Computed values

| Formula | Theory | Remark | Result |
|---|---|---|---|
| gas-phase reaction LaCp2Ph → LaCp2 + Ph | ωB97M-V//PBE0-D3(BJ) | not checked against measurements | bond dissociation enthalpy (BDE) at 298 K 337.0 kJ/mol; Gibbs free energy of reaction at 298 K and 1 bar 290 kJ/mol; Gibbs free energy of reaction at 500 K and 1 bar 255 kJ/mol; Gibbs free energy of reaction at 700 K and 1 bar 220 kJ/mol |
| gas-phase reaction TeMe(iPr) → TeMe + iPr | CCSD(T)//PBE0-D3(BJ) | spin-orbit coupling is treated only roughly | bond dissociation enthalpy (BDE) at 298 K 210.1 kJ/mol |
| the gas-phase reaction Mo(PF3)4 → Mo(PF3)3 + PF3 | PBE0-D3(BJ) | this method missed its lab check | bond dissociation enthalpy (BDE) at 298 K 152.5 kJ/mol; ΔS of reaction at T = 298 K and p = 1 bar 168 J/(mol K) |
| gas-phase reaction ScCp2(OSiMe3) → ScCp2 + OSiMe3 | ωB97M-V//PBE0-D3(BJ) | not checked against measurements; unsure, as CCSD(T) disagrees | bond dissociation enthalpy (BDE) at 298 K 510.8 kJ/mol; Gibbs free energy of reaction at 298 K and 1 bar 453 kJ/mol; Gibbs free energy of reaction at 500 K and 1 bar 412 kJ/mol; Gibbs free energy of reaction at 700 K and 1 bar 372 kJ/mol |
| gas-phase reaction Ta(tBu)Cl4 → TaCl4 + tBu | PBE0-D3(BJ) | - | bond dissociation enthalpy (BDE) at 298 K 165.7 kJ/mol; ΔS of reaction at T = 298 K and p = 1 bar 194 J/(mol K) |
| gas-phase reaction MoBr4 → MoBr3 + Br | r2SCAN-D4//PBE0-D3(BJ) | - | bond dissociation enthalpy (BDE) at 298 K 301.0 kJ/mol |
| gas-phase reaction Ti(MeCp)Br3 → Ti(MeCp)Br2 + Br | PBE0-D3(BJ) | - | bond dissociation enthalpy (BDE) at 298 K 283.6 kJ/mol; ΔS of reaction at T = 298 K and p = 1 bar 151 J/(mol K) |
| the gas-phase reaction Ni(PF3)4 → Ni(PF3)3 + PF3 | ωB97M-V//PBE0-D3(BJ) | this method missed its lab check | bond dissociation enthalpy (BDE) at 298 K 139.8 kJ/mol; Gibbs free energy of reaction at 298 K and 1 bar 74 kJ/mol; Gibbs free energy of reaction at 500 K and 1 bar 27 kJ/mol; Gibbs free energy of reaction at 700 K and 1 bar -19 kJ/mol |